First-principles data

crystal & space group & case & functional & remark & result \\
\hline
InGaZnO4 & P2/m & Al_Ga-V_O pair, cations ordered, O site, first shell of 2 Ga + 2 Zn with mean distance 1.99 Å, m_tot = 1 μB at q = +1 and 0 μB at q = 0, metastable (not lowest-energy) state at q = +1 & hybrid DFT (HSE06) & one charge is never the lowest (negative U); the pair isn't bound at some charges; such barriers missed their lab check, and real ones can be far lower & electron capture barrier E_b (classical, CCD, initial charge state q = +1) 0.02 eV; ΔE_b for e⁻ capture (Marcus), initial charge state +1 0.02 eV; E_b,p (classical, CC diagram, q = 0 before capture) 0.19 eV; Marcus barrier for valence-band hole capture by the 0 charge state 0.21 eV \\
monoclinic HfO2 & - & Rh_i, net magnetization 0 μB (q = +1), 1 μB (q = 0) & DFT (r2SCAN) & one charge is never the lowest (negative U); the host also self-traps holes; such barriers missed their lab check, and real ones can be far lower & E_b,p (classical, CC diagram, q = 0 before capture) 0.89 eV \\
Si-I & - & B_Si-In_Si pair, net magnetization 0 μB (q = 0), 1 μB (q = -1) & HISS & the spin is unsure; from an extrapolated curve; such barriers missed their lab check, and real ones can be far lower & E_b,p (classical, CC diagram, q = -1 before capture) 0.09 eV \\
β-Ga2O3 & - & N_i, total spin moment of 0 μB in the +3 charge state and 1 μB in the +2 charge state, with a metastable structure in the +3 charge state & DFT (r2SCAN) & the same atoms are lower as another defect; from an extrapolated curve; such barriers missed their lab check, and real ones can be far lower & electron capture barrier E_b (classical, CCD, initial charge state q = +3) 0.20 eV \\
quartz (SiO2) & P3221 & Os_Si, total spin moment of 2 μB in the 0 charge state and 3 μB in the -1 charge state, with a metastable structure in the 0 charge state & HISS & a lower electronic state was found; from an extrapolated curve; such barriers missed their lab check, and real ones can be far lower & E_b,p (classical, CC diagram, q = -1 before capture) 2.47 eV \\
wurtzite GaN & P63mc & H_i, net magnetization 1 μB (q = 0), 0 μB (q = -1) & HISS & one charge is never the lowest (negative U); such barriers missed their lab check, and real ones can be far lower & electron capture barrier E_b (classical, CCD, initial charge state q = 0) 0.04 eV; ΔE_b for e⁻ capture (Marcus), initial charge state 0 0.06 eV; E_b,p (classical, CC diagram, q = -1 before capture) 0.86 eV; Marcus barrier for valence-band hole capture by the -1 charge state 0.36 eV \\
beta-Si3N4 & P63/m & Mg_Si-V_N pair, N site in a shell of 3 Si, mean radius 1.74 Å, charge states -2 and -3 with net moments of 1 μB and 0 μB respectively & hybrid DFT (HSE06) & the pair isn't bound at some charges; such barriers missed their lab check, and real ones can be far lower & electron capture barrier E_b (classical, CCD, initial charge state q = -2) 0.00 eV; ΔE_b for e⁻ capture (Marcus), initial charge state -2 0.00 eV \\
zinc-blende SiGe & F-43m & Fe on Si's site, an ordered alloy, net spin 5 μB at charge -1 and 4 μB at charge -2 & HISS & such barriers missed their lab check, and real ones can be far lower & electron capture barrier E_b (classical, CCD, initial charge state q = -1) 1.63 eV; ΔE_b for e⁻ capture (Marcus), initial charge state -1 1.50 eV \\